DFT results

| compound | system | functional | remark | log₁₀ of the ratio of uptake rates, H-terminated Si(110) to SiO2, at 150 °C | log₁₀ of the ratio of uptake rates, H-terminated Si(110) to SiO2, at 250 °C | log₁₀ of the ratio of uptake rates, H-terminated Si(110) to SiO2, at 350 °C |
|---|---|---|---|---|---|---|
| H:Si(110) with one H per top Si atom vs a-SiO2 (4.1 OH nm⁻²) | initial uptake of (cyclopentadienyl)tris(dimethylamido)hafnium with no inhibitor, precursor partial pressure 10 Pa | transition-state theory on ωB97M-V//r²SCAN+rVV10 (no better than guessing on published processes) | r2SCAN+rVV10 missed its lab check on sticking probabilities; first steps on ideal surfaces, not a film's selectivity; one patch of a glass that a learned potential made; the slab has a lower form; this approach missed its lab check on selectivity; uptake on H-terminated Si(110) may be too high | -9.4 | -8.9 | -8.5 |